Calculated properties

* CdZn₂Se₂Te (space group Cm), Cl substituting for Se (next to 4 Zn), 1/12 substitution: DFT-LDA calculated largest spacing between adjacent energy levels near the Fermi level 0.561 eV, calculated HOMO-LUMO energy gap ΔEHL 0.000 eV